Computed values

* Cu3Au2 [Immm]: DFT (r2SCAN) E_f 0.0 eV atom⁻¹